tantalum tungsten silicide TaW2Si6 in C222, #21, (100) face by DFT (r2SCAN) => γ_surf 2.08 J m-2
yttrium magnesium silicide YMg2Si2 in P4/mmm, #123, spin-orbit: if heavy by r2SCAN with the coupling to phonons => Sommerfeld coefficient γ (r2SCAN, SOC-corrected where applicable) 4.76 mJ/(mol K²)
ScTi3N3 in Cm, spin-orbit: if heavy by DFT (r2SCAN) => Allen–Dynes logarithmic average frequency 38.8 meV, clean-limit London penetration depth (r2SCAN, with any spin-orbit correction) 70 nm, coherence length ξ of the defect-free superconductor from r2SCAN, with any correction for spin-orbit interaction 1471 nm, r2SCAN λ⟨ω²⟩ with spin-orbit correction where applied 755 meV²
lithium beryllium aluminum sulfide LiBe2AlS4 in P21/c, #14 by evGW0 => theoretical bandgap 5.78 eV
CsRuC3N3 in R3m, #160, (21-31) face by r2SCAN+rVV10 => γ_surf 0.73 J m-2
NbGeAs in P4/nmm, #129 by Meep, on r2SCAN => extinction ratio of the wire grid at 365 nm 52.1 dB, WGP transmittance at 365 nm 57 %
calcium copper aluminum arsenide CaCuAl4As2 in R-3m, #166 by DFT (r2SCAN) => modulus of rigidity 31 GPa, modulus of elasticity 81 GPa
strontium magnesium zinc phosphide SrMgZnP2 in P3m1, #156 by hybrid DFT (HSE06) => frequency of the highest optical mode at Γ calculated with the HSE06 hybrid functional, neglecting LO–TO splitting 337 cm^-1, maximum IR mode intensity calculated with HSE06 849 km/mol per formula unit, total IR intensity per unit volume (HSE06) 22.35 km/mol per Å³, strongest IR line intensity normalized to the sum of all IR intensities, calculated with HSE06 35 %
manganese iron oxide MnFe2O5 in Pnnm, #58 by r2SCAN+U => V/N 12.5 Å³ per atom
Ti6NiSr18Ge2O36 in Fmmm, #69 by DFT (r2SCAN) => magnetic moment per atom 0.00 Bohr magnetons per atom
TiOS in P213, #198 by r2SCAN+rVV10 => incompressibility 158 GPa
Be5Si2N6 in Cm, #8 by hybrid DFT (HSE06) => theoretical bandgap 5.58 eV